First-principles data

mBJ run on O6 Ra1 Sb2 (P-31m), +1.5% (0001) biaxial strain finished: theoretical electronic band gap = 4.41 eV